First-principles data

With PBEsol, we obtain for Ba₂ZrTiO₆ [Pmm2] (at 9 GPa) a longest distance from Ba to its first shell of neighbours of 2.919 Å and a change in volume of -5.162 %.

With PBEsol, we obtain for BST50 (BaSrTi₂O₆) [Amm2] (+0.5% uniaxial strain along [100]) a longest distance from Ba to its first shell of neighbours of 2.869 Å.

With r2SCAN, we obtain for BaPbZr₂O₆ [Pmm2] a longest distance from Ba to its first shell of neighbours of 3.145 Å.

Calculations on Ba₃ZrTi₂O₉ [Cmm2] (at 7.5 GPa) with PBEsol yield a longest distance from Ba to its first shell of neighbours of 2.911 Å and a change in volume of -4.566 %.

Calculations on BaPbSn₂O₆ [Amm2] with PBE yield a longest distance from Ba to its first shell of neighbours of 3.022 Å.

Calculations on BaSrSb4O12 [P2/m] (-2.25% biaxial strain in the (001) plane) with PBE yield a longest distance from Ba to its first shell of neighbours of 2.674 Å and a strain normal to the (001) plane of 2.107 %.

Calculations on Ba2SrTi3O9 [Pm] (-1.2% biaxial strain in the (001) plane) with r2SCAN yield a longest distance from Ba to its first shell of neighbours of 2.934 Å and a strain normal to the (001) plane of 1.762 %.

Calculations on orthorhombic barium titanate (at 2.5 GPa) with PBEsol yield a longest distance from Ba to its first shell of neighbours of 2.876 Å and a change in volume of -1.843 %.

With PBEsol, we obtain for BaMoP2O8 [C2/m] (-1% uniaxial strain along [001]) a longest distance from Ba to its first shell of neighbours of 3.154 Å and a mean transverse strain of 0.263 %.

With PBE, we obtain for BaSrRu₂O₆ [Imm2] (-0.5% biaxial strain in the (001) plane) a longest distance from Ba to its first shell of neighbours of 3.076 Å and a strain normal to the (001) plane of 0.422 %.

With PBE, we obtain for BaSrZrTiO₆ [Pmm2] (-1.5% uniaxial strain along [001]) a longest distance from Ba to its first shell of neighbours of 2.996 Å and a mean transverse strain of 0.317 %.

Calculations on Ba2ScTaO6 [Pmm2] (-1.5% uniaxial strain along [100]) with r2SCAN yield a longest distance from Ba to its first shell of neighbours of 3.111 Å and a mean transverse strain of 0.425 %.

With r2SCAN, we obtain for Ba₂YInSe₅ [Cmc2₁] a longest distance from Ba to its first shell of neighbours of 3.884 Å.

Calculations on orthorhombic barium chloride [Pnma] (+1.5% biaxial strain in the (100) plane) with PBEsol yield a longest distance from Ba to its first shell of neighbours of 3.595 Å and a strain normal to the (100) plane of -1.435 %.

With PBEsol, we obtain for Ba₄Ti₃O₁₀ [Cmce] a longest distance from Ba to its first shell of neighbours of 2.874 Å.

With PBE, we obtain for Ba₃SrBi₂ [Immm] (+1.5% biaxial strain in the (010) plane) a longest distance from Ba to its first shell of neighbours of 4.697 Å and a strain normal to the (010) plane of -0.936 %.